Calculated properties

1. bare monoclinic ZrO2(-111), Cl atom (in Cl3Ti; bonded to Ti, and to Zr of the surface) of the adsorbed product of the step TiCl3* → TiCl2* + Cl* (earlier: TiCl4 dissociates at its bond to Cl), coverage 0.75 per nm²: r2SCAN ΔSCF on r2SCAN+rVV10 geometries (remark: its lab check passed, but had no case like this; the product may have lower forms) Cl 2p3/2 core ionization energy (relative to the vacuum level of the surface with no adsorbate, calibrated using one experimental peak) 204.34 eV
2. bare monoclinic HfO2(-111), Cl atom (bonded to Si, and to Hf of the surface; Cl-Si 2.37 Å, Cl-surface Hf 2.70 Å; one of 2 alike) of intact adsorbed Si2Cl6, coverage 0.76 per nm²: r2SCAN ΔSCF on r2SCAN+rVV10 geometries (remark: its lab check passed, but had no case like this; at best metastable, as a reacted form is lower) Cl 2p3/2 core ionization energy (relative to the vacuum level of the surface with no adsorbate, calibrated using one experimental peak) 203.68 eV